Formula  Case  Theory  Remark  Energy of the segregated solute minus that of the solute on a substitutional site in bulk HfO<sub>2</sub> [eV]
N substituting for O at the (101) twin boundary in monoclinic HfO<sub>2</sub>  substitution for O, distance to boundary plane 0.3 Å, q = -1, one solute atom every 0.82 nm²  r2SCAN meta-GGA  not checked against measurements; no finite-size charge correction  0.11